{"formula": "hydroxylated α-cristobalite SiO2(101) with 4.9 single silanols per nm²", "case": "reaction O-Fe(iPr-amd)* + H2 → O-FeH* + HiPr-amd (co-reactant's ligand exchange; following O-H* + Fe(iPr-amd)2 → O-Fe(iPr-amd)* + HiPr-amd; the grafted Fe is bonded to one O and one OH of the surface; iPr-amd = N,N'-diisopropylacetamidinato), cell cross-section 1.63 nm² parallel to the surface", "xc": "transition-state theory on RPBE//r2SCAN+rVV10", "remark": "r2SCAN+rVV10 missed its lab check on barriers; a lower path may exist", "log10 r (r in s⁻¹ per free site), from the gas phase at 1 Torr and 100 °C": -3.3, "log10 r (r in s⁻¹ per free site), from the gas phase at 1 Torr and 200 °C": -1.8, "log10 r (r in s⁻¹ per free site), from the gas phase at 1 Torr and 300 °C": -0.8, "log10 r (r in s⁻¹ per free site), from the gas phase at 1 Torr and 400 °C": -0.1}